Relaxed structures from a DFT study of Bi substituting for Al at the Σ7 (321)[-111] symmetric tilt grain boundary in fcc Al; one Bi atom per 0.30 nm² of boundary, pulled along its normal at 0 K with the lateral lattice held, 52-site bicrystal 4.9 Å across at its narrowest with boundaries 14 Å apart

They can include metastable forms, forms that only their symmetry keeps from distorting, and reference structures, such as a clean host or a free molecule. Many lattices were held, and may come from another functional. Learned potentials proposed many of the starting structures, and made any amorphous part.

A periodic cell (50 Al and 2 Bi atoms), relaxed in r2SCAN with the lattice held, which leaves a tensile stress of 4.8 GPa along z:
52
Lattice="4.6057 4.3083 0 -2.3029 4.3083 0 0 0 35.4592" pbc="T T T"
Bi -0.578 2.29 0.092
Al 1.826 4.381 0.607
Al 1.678 4.26 3.471
Al -0.505 5.836 4.283
Al -0.494 3.077 4.813
Al 4.073 4.593 5.202
Al 1.817 6.147 5.767
Al 1.814 3.396 6.413
Al -0.504 4.934 6.983
Al -0.52 2.137 7.507
Al 1.792 7.994 8.031
Al 1.783 5.226 8.62
Al 1.781 2.439 9.165
Al -0.52 3.981 9.739
Al -0.512 1.195 10.275
Al 1.774 7.037 10.833
Al 1.78 4.262 11.388
Al -0.534 5.814 12.001
Al -0.521 3.026 12.464
Al 4.075 4.548 13.048
Al 1.775 6.068 13.581
Al 1.77 3.322 14.291
Al -0.507 4.86 14.762
Al -0.545 2.08 15.202
Al 1.75 7.959 15.763
Al 1.929 2.268 17.018
Bi 2.893 6.347 17.821
Al 0.491 4.256 18.336
Al 0.636 4.378 21.201
Al 2.819 2.802 22.014
Al 2.809 5.561 22.543
Al -1.759 4.044 22.931
Al 0.498 2.491 23.498
Al 0.5 5.242 24.143
Al 2.819 3.703 24.713
Al 2.834 6.501 25.237
Al 0.523 0.643 25.762
Al 0.532 3.412 26.35
Al 0.534 6.199 26.895
Al 2.836 4.656 27.469
Al 2.828 7.442 28.005
Al 0.541 1.601 28.563
Al 0.535 4.375 29.118
Al 2.85 2.823 29.731
Al 2.837 5.611 30.195
Al -1.759 4.089 30.777
Al 0.541 2.569 31.311
Al 0.546 5.314 32.021
Al 2.823 3.776 32.491
Al 2.861 6.557 32.931
Al 0.566 0.677 33.494
Al 0.386 6.369 34.749

A periodic cell (50 Al and 2 Bi atoms), relaxed in r2SCAN with the lattice held, which leaves a tensile stress of 5.4 GPa along z:
52
Lattice="4.6057 4.3083 0 -2.3029 4.3083 0 0 0 36.3171" pbc="T T T"
Al 1.773 4.366 0.593
Al 1.666 4.271 3.625
Al -0.489 5.868 4.518
Al -0.479 3.108 5.059
Al 4.073 4.616 5.427
Al 1.829 6.171 6.003
Al 1.827 3.428 6.656
Al -0.497 4.964 7.226
Al -0.511 2.167 7.756
Al 1.803 8.025 8.283
Al 1.79 5.257 8.871
Al 1.789 2.471 9.417
Al -0.511 4.013 9.997
Al -0.504 1.226 10.535
Al 1.782 7.068 11.096
Al 1.789 4.293 11.652
Al -0.524 5.846 12.268
Al -0.512 3.059 12.732
Al 4.084 4.578 13.319
Al 1.786 6.099 13.853
Al 1.784 3.352 14.579
Al -0.497 4.889 15.039
Al -0.527 2.108 15.473
Al 1.763 7.984 16.055
Al 1.963 2.264 17.343
Bi 2.937 6.361 18.097
Al 0.544 4.26 18.749
Al 0.654 4.357 21.785
Al 2.808 2.761 22.679
Al 2.798 5.521 23.219
Al -1.755 4.014 23.586
Al 0.489 2.459 24.164
Al 0.491 5.202 24.816
Al 2.815 3.665 25.387
Al 2.829 6.463 25.915
Al 0.515 0.605 26.442
Al 0.528 3.374 27.031
Al 0.528 6.16 27.577
Al 2.83 4.618 28.158
Al 2.822 7.405 28.696
Al 0.536 1.563 29.256
Al 0.529 4.338 29.812
Al 2.842 2.785 30.429
Al 2.83 5.573 30.892
Al -1.766 4.055 31.481
Al 0.532 2.534 32.014
Al 0.533 5.279 32.738
Al 2.814 3.743 33.199
Al 2.843 6.525 33.632
Al 0.555 0.651 34.218
Al 0.363 6.367 35.502
Bi -0.631 2.269 36.259
